Simulation summary

r2SCAN run on amorphous In-Ga-Zn oxide (In:Ga:Zn = 3:1:1), In atom (bonded to 5 O; 2.93 Å from the defect) at an O vacancy (charge +2; the missing O was bonded to 3 In and 1 Zn; nearest metals In at 2.5 Å, In at 2.6 Å, Zn at 2.7 Å, In at 2.9 Å and In at 3.4 Å) (remark: such values missed their lab check, which had only other elements; a learned potential made the glass) finished: indium-115 quadrupolar coupling C_Q = 377 MHz, EFG asymmetry parameter η = 0.31
rev-vdW-DF2 run on Mn diffusion along the coincidence interface of Cu(111) with two sheets of graphene, commensurate 12:13 surface cells, θ = 16.1°, ε(graphene) = -1.5%, -1.5% (remark: the same calculation in r2SCAN missed its lab check; an idealized interface) finished: Arrhenius activation energy for diffusion along [-101], including any point-defect formation term = 1.18 eV, Arrhenius activation energy for diffusion along [1-21], including any point-defect formation term = 1.18 eV, activation energy in the easiest direction minus the bulk value = -0.62 eV, minimum Qgb plus segregation energy, relative to lattice diffusion = -0.61 eV
r2SCAN run on low-density a-InGaZnO4 model with ρ = 5.53 g·cm⁻³, Zn atom (neighbours O at 1.91, 1.96, 1.98 and 2.18 Å; nearest metal Ga at 2.78 Å; 3.26 Å from the defect) at an O vacancy (charge +2; the missing O was bonded to 1 In, 1 Ga and 2 Zn; nearest metals Zn at 1.5 Å, Ga at 2.3 Å, In at 2.4 Å, Ga at 3.2 Å and Zn at 3.3 Å) (remark: such values missed their lab check; a learned potential made the glass) finished: C_Q(⁶⁷Zn) = 25.7 MHz, EFG asymmetry parameter η = 0.23
HSE06 run on zinc-blende gallium phosphide, silicon replacing phosphorus, most stable geometry for each charge state (remark: not checked against measurements) finished: one third of the trace of the isotropic elastic dipole tensor, Tr(P)/3, in the -1 charge state with the Fermi energy at the valence-band edge (positive if the defect expands the lattice) = 2.2 eV
RPBE//r2SCAN+rVV10 run on Si(111) whose top-layer Si atoms each carry one Br, etch step F(g) → F (on the site's own Si), with none of the surface's bonds parted (the first reaction of F• near the Si-Si back bond of (*Si)3SiBr), 1.15 nm² slab cell (remark: not checked against measurements; its electronic state is in doubt) finished: reaction energy relative to the separated reactants = -2.25 eV
PBEsol run on amorphous SiO2 with 4.1 OH per nm², band of the Si-O stretch of OH bonded to Si (mixed with the motion of the slab's own bonds; one mode per cell) at the reacting site after the step O-H* + (O)2Hf(C5H5)(NMe2)* → (O)3Hf(C5H5)* + HNMe2 (earlier: HfCp(NMe2)3 binds at O-H and loses NMe2 as HNMe2, then the grafted group loses NMe2 as HNMe2 to another O-H), 1.5 nm² cell (remark: one small patch, and a learned potential made the glass; the product may have lower forms) finished: mean length of the bonds involved in the stretch = 1.623 Å
r2SCAN run on In-Ga-O in the amorphous phase (In:Ga at. ratio 3:1), O atom (bonded to 1 In and 2 Ga; to 2 In and 2 Ga without the defect; 3.65 Å from the defect) at an O vacancy holding two H (charge +2; as one H on metal and a hydroxyl; the missing O was bonded to 3 In and 1 Ga; nearest metals Ga at 2.0 Å, In at 2.1 Å, In at 2.2 Å, In at 2.4 Å and In at 3.6 Å) (remark: such values missed their lab check; a learned potential made the glass; the sign means little, as η is near 1) finished: ¹⁷O NMR quadrupolar coupling parameter C_Q = 4.33 MHz, EFG asymmetry parameter η = 0.92
G0W0@ωB97X-D3(BJ)//ωB97X-D3(BJ) run on gaseous InCl2(NHtBu), name: (tert-butylamido)dichloroindium (remark: not checked against measurements) finished: ionization energy of occupied level 14, counted from the highest, degenerate levels grouped = 18.7 eV, ionization energy of occupied level 15, counted from the highest, degenerate levels grouped = 22.7 eV, ionization energy of occupied level 16, counted from the highest, degenerate levels grouped = 23.9 eV, ionization energy of occupied level 17, counted from the highest, degenerate levels grouped = 24.4 eV, ionization energy of occupied level 18, counted from the highest, degenerate levels grouped = 25.6 eV, ionization energy of occupied level 19, counted from the highest, degenerate levels grouped = 25.6 eV
rev-vdW-DF2 run on lone Al adatom on free-standing phosphorene-like (puckered) monolayer GeS (remark: the same atoms are lower as another defect; such values missed their lab check) finished: (1+/0) thermodynamic transition level above the valence band edge = 1.09 eV, (1+/0) thermodynamic transition level below the conduction band edge = 0.56 eV, ε(+1/0) − E_vac = -4.06 eV
RPBE at r2SCAN's lattice run on C-type yttrium oxide, silicon–fluorine defect pair (Si_Y–F_O), charge 0, C1 symmetry, local vibrational mode: the highest of 3 (remark: its lab check passed, but had no case like this) finished: ν_harm = 737 cm^-1
HSE06 on r2SCAN+rVV10 geometries run on Sr-Ge co-doped wurtzite AlN with 8.33% Sr and 8.33% Ge on the cation sites, zero external stress, single Al40Sr4Ge4N48 SQS cell, concerted ferroelectric switching via layered hexagonal geometry (remark: not checked against measurements) finished: transition-state energy for polarization switching, relative to the initial polar state = 319.1 meV per formula unit
ωB97M-V/C-PCM//B3LYP-D4 run on aqueous hydrolysis of the Si-O bond of Si(NH2)3-OSiH3 (SiON cluster model) assisted by NH3, with 3 extra explicit water molecules and 1 M etchant, via an associative route (remark: this method missed its lab check; probably overstates the barrier, as another protonated group would leave first) finished: Gibbs free energy barrier at 25 °C (largest rise from the reactants or any preceding minimum, including off-path minima) = 76.8 kJ/mol, log10 of the Eyring rate constant per bond (s⁻¹) at 25 °C and 1 M etchant = -0.7
PBE0-D3(BJ)//ωB97X-D3(BJ) run on the gas-phase protolysis Pt(CH2CHCH2)2 + HI → Pt(CH2CHCH2)I + CH3CHCH2 (remark: the same calculation in ωB97M-V missed its lab check on transition metals' reaction enthalpies) finished: molar reaction enthalpy ΔrH at T = 298 K = -53.0 kJ/mol
r2SCAN run on amorphous 2:1:3 indium-gallium-zinc oxide, O atom (bonded to 1 In, 1 Ga and 1 Zn; to 1 In, 1 Ga and 2 Zn without the defect; 3.36 Å from the defect) at an O vacancy (charge +2; the missing O was bonded to 2 In and 1 Zn; nearest metals Zn at 2.3 Å, In at 2.3 Å, In at 2.8 Å, In at 3.1 Å and In at 3.2 Å) (remark: not checked against measurements; a learned potential made the glass; without the cell's charged background, about 0.2 eV higher per unit of positive charge; with the core hole its sign may differ) finished: O 1s binding energy shift in the initial-state approximation, relative to the O mean in the pristine film = 0.45 eV, initial-state O 1s core-level shift (CLS) from the same atom's binding energy in the pristine structure = -0.13 eV
harmonic transition-state theory on optB88-vdW//rev-vdW-DF2 run on the reaction SiH2I2* → SiHI2* + H* on Si-terminated tetragonal MoSi2(112) precovered with 1.8 C6H6 per nm², 1.65 nm² cell (remark: the same calculation in rev-vdW-DF2 missed its lab check on clean surfaces' barriers; an adsorbed state may be short-lived) finished: log10 of the reverse rate constant in s⁻¹ at 300 °C, per site at unit coverages = 1.9
r2SCAN run on GaP (F-43m) with Se on 1.56% of the P sites (3.9×10²⁰ cm⁻³), periodic array of neutral dopants, at the undoped r2SCAN lattice, no spin-orbit coupling (remark: not checked against measurements) finished: band velocity renormalization v/v_undoped at the Fermi surface (corrected for Brillouin-zone folding) = 1.01, unfolded spectral weight at the Fermi wave vector kF = 87 %, Se-projected weight of the band at EF = 2.6 %, projected weight of the undoped band on the atom to be replaced, at the Fermi surface = 0.6 %
optB88-vdW//rev-vdW-DF2 run on AlH3(N(CH3)3) adsorbed on Al-terminated Al3Ti(110) precovered with 3.6 N(CH3)2 per nm², slab cell with a surface area of 1.4 nm² (remark: the same calculation in rev-vdW-DF2 missed its lab check on clean surfaces; an adsorbed state may be short-lived; it may split as it lands) finished: Ead (negative = bound) = -0.70 eV
transition-state theory on r2SCAN+rVV10 with PBEsol's prefactor run on Ru adatom on a pseudomorphic monolayer of Co on Ru(0001) (remark: not checked against measurements; a lower site may have been missed; the adatom is metastable, as it's lower once it enters or rearranges the surface; it's partly embedded in the top layer; the program warned about an electronic state; functionals disagree on its spin; the added element's arrangement is assumed) finished: jump rate per path along the easiest diffusion direction at 25 °C = 240000 s⁻¹, jump rate per path along the easiest diffusion direction at 100 °C = 7.3e+06 s⁻¹, jump rate per path along the easiest diffusion direction at 250 °C = 3.6e+08 s⁻¹, jump rate per path along the easiest diffusion direction at 400 °C = 3.1e+09 s⁻¹
PBEsol ΔSCF on r2SCAN geometries run on anatase TiO2 (I41/amd), Al on Ti's site next to Y on Ti's site, charge -2, atom: Al with 6 O at 1.85 to 1.94 Å, part of the defect (remark: such values missed their lab check, which had only other elements) finished: Al 2p core-level shift with respect to Al_Ti in the -1 charge state = -0.17 eV
r2SCAN run on missing O atom with 2 H atoms added, near the boundary of amorphous La2O3 on amorphous SiO2, d_int = 1.8 Å (in a-La2O3, from interface #1) (remark: one site in one model; the passivant doesn't stay bonded at the defect; the defect moves or rebonds away from this site; includes a wider rearrangement of the stack; an unsure charge correction; its depth differs with its charge; the same calculation in HSE06 missed its lab check) finished: +4/+2 CTL referenced to the VBM of amorphous La2O3 = 2.06 eV
TASK run on V_O with added Cl near the a-Al2O3/a-SiO2 interface, d_int = 0.6 Å (in a-Al2O3, from interface #1) (remark: one site in one model; shallow levels aren't counted; includes a wider rearrangement of the stack; its depth differs with its charge) finished: stable charge state q at EF = EV (amorphous Al2O3) = 1 e, stable defect charge for the Fermi level at the bottom of the conduction band of amorphous Al2O3 = -1 e
r2SCAN-D4//ωB97X-D3(BJ) run on protonolysis reaction AlH(CH3)F(g) + HF(g) → AlHF2(g) + CH4(g) finished: molar reaction enthalpy ΔrH at T = 298 K = -186.9 kJ/mol
PBEsol ΔSCF on r2SCAN geometries run on hexagonal boron nitride, oxygen–carbon defect pair (O_N–C_N), at the measured lattice, charge 0, atom: O with 3 B at 1.45 to 1.54 Å, part of the defect (remark: such values missed their lab check) finished: O 1s core-level shift with respect to O_N in the +1 charge state = -1.38 eV
rev-vdW-DF2 run on the reaction iPr-dad* → CH3CH(CH2)NCHCHNCH(CH3)CH3* + H* on Al-terminated NiAl(100), iPr-dad: 1,4-diisopropyl-1,4-diazabutadiene (remark: not checked against measurements) finished: surface reaction energy ΔE, each adsorbate in its own cell = -0.58 eV